When rhombohedral TaSi4C5 in R3m, No. 160 is calculated with GGA-PBEsol, the E_f is -0.10 eV per atom. When PbCdSe2 in P3m1 is calculated with PET-OMat-S (machine-learned potential), the E_f is -0.49 eV per atom. We ran GGA-PBE on orthorhombic La5Co2Al2Sn in Cmcm, No. 63 and found that its E_f is -0.37 eV per atom. We ran PBEsol+D3(BJ) on monoclinic In3Ga2AlN6 in Cm, No. 8 (remark: doubtful: it includes the strain energy of another functional's geometry) and found that its E_f is -0.59 eV per atom. We ran GGA-PBE on trigonal BaCa2F6 in P-3m1, No. 164 (P3m1 order with 17% unlike pairs) (remark: doubtful: it includes the strain energy of another functional's geometry) and found that its E_f is -3.84 eV per atom. We ran r²SCAN on rhombohedral Zr5Al2C3 in R-3m, No. 166 (remark: doubtful: it includes the strain energy of another functional's geometry) and found that its E_f is -0.85 eV per atom. We ran PW91 on orthorhombic Ba2SnTiSe6 in Pmm2, No. 25 (remark: doubtful: it includes the strain energy of another functional's geometry) and found that its E_f is -1.29 eV per atom. We ran DFT-LDA on HgMnTe2 in P-3m1 (remark: doubtful: it relaxed to a cell whose proportions differ from the given one's by over 8%) and found that its E_f is -0.05 eV per atom. We ran r²SCAN on orthorhombic HfZrCrN3 in Imm2, No. 44 (remark: doubtful: it includes the strain energy of another functional's geometry) and found that its E_f is -1.42 eV per atom. When orthorhombic GaAlNP in Pmc21, No. 26 is calculated with MACE-MPA-0 (machine-learned potential), the E_f is -0.61 eV per atom. We ran GGA-PBE on orthorhombic ordered Ba0.5Sr0.5HfO3 in Amm2, No. 38 (remark: doubtful: it includes the strain energy of another functional's geometry) and found that its E_f is -3.41 eV per atom. When monoclinic AlGaO3 in C2/m is calculated with r²SCAN (remark: doubtful: it includes the strain energy of another functional's geometry), the E_f is -2.72 eV per atom. We ran MACE-MPA-0+D3(BJ) (machine-learned potential) on monoclinic Rb3TaNb2O9 in Cm, No. 8 and found that its E_f is -2.65 eV per atom. We ran r²SCAN+rVV10 on rhombohedral YScO3 in R32, No. 155 (remark: doubtful: it includes the strain energy of another functional's geometry) and found that its E_f is -3.90 eV per atom. When trigonal Hf2TiO6 in P-3m1, No. 164 is calculated with GGA-PBEsol, the E_f is -3.37 eV per atom. We ran GGA-PBE on rhombohedral CoAgCu2 in R-3m, No. 166 (remark: doubtful: it includes the strain energy of another functional's geometry) and found that its E_f is 0.24 eV per atom. When K4CaNi3F12 in Cmmm is calculated with PBE+U, the E_f is -2.92 eV per atom. We ran GGA-PBE on orthorhombic ZrNb3Si4 in Pmm2, No. 25 and found that its E_f is -0.38 eV per atom. We ran GGA-PBEsol on cubic Ti6IrCu in Pm-3, No. 200 and found that its E_f is -0.32 eV per atom. We ran vdW-DF-C09 on orthorhombic ScY2Zn8In in Pmm2, No. 25 and found that its E_f is -0.34 eV per atom. We ran GGA-PBEsol on orthorhombic TaV2CN2 in Amm2, No. 38 (remark: doubtful: it includes the strain energy of another functional's geometry) and found that its E_f is -1.12 eV per atom. We ran GGA-PBEsol on Mn2CoFe in P4/mmm and found that its E_f is 0.05 eV per atom. We ran GGA-PBE on alpha-NiS in P63/mmc and found that its E_f is -0.27 eV per atom. When it is measured, the formation enthalpy is -92.8 kJ/mol (NiAs type, 298 K). When PbGeBiAs in R3m is calculated with rev-vdW-DF2, the E_f is 0.06 eV per atom.